First-principles data

wurtzite AlN co-doped with Li (4.17% of cation sites) and Hf (8.33% of cation sites) (cell and ions relaxed to zero stress, one Al42Hf4Li2N48 SQS cell, single ferroelectric domain) was studied in r²SCAN (remark: not checked against measurements), where its elastic stiffness constant C11 equals 355 GPa, its elastic stiffness constant C12 equals 133 GPa, its elastic stiffness constant C13 equals 113 GPa, its elastic stiffness constant C33 equals 312 GPa and its elastic stiffness constant C44 equals 110 GPa.
La-doped wurtzite Al0.67Sc0.33N with La on 8.33% of cation sites (film orientation (0001), -1% biaxial strain, single quasi-random Al28Sc16La4N48 supercell, mono-domain) was studied in GGA-PBEsol (remark: not checked against measurements), where its elastic stiffness constant C11 equals 246 GPa, its elastic stiffness constant C12 equals 139 GPa, its elastic stiffness constant C13 equals 119 GPa, its elastic stiffness constant C33 equals 209 GPa and its elastic stiffness constant C44 equals 70 GPa.
the polar Pca2₁ phase of Hf0.5Zr0.5O2 with 6.25 cat.% Gd and 6.25 cat.% Ta (fully relaxed, one Hf14Zr14Gd2Ta2O64 special quasirandom structure (SQS), single-domain, x_1 along the long axis and x_3 along P, with P referenced to fluorite) was studied in HSE (remark: not checked against measurements), where its elastic stiffness constant C11 equals 345 GPa, its elastic stiffness constant C22 equals 402 GPa, its elastic stiffness constant C33 equals 392 GPa, its elastic stiffness constant C23 equals 130 GPa, its elastic stiffness constant C13 equals 101 GPa and its elastic stiffness constant C12 equals 133 GPa.
La-doped wurtzite GaN with La on 33.3% of cation sites (film orientation (0001), 0% biaxial strain, single quasi-random Ga32La16N48 supercell, mono-domain) was studied in r²SCAN+rVV10 (remark: not checked against measurements), where its elastic stiffness constant C11 equals 174 GPa, its elastic stiffness constant C12 equals 101 GPa, its elastic stiffness constant C13 equals 102 GPa, its elastic stiffness constant C33 equals 211 GPa and its elastic stiffness constant C44 equals 34 GPa.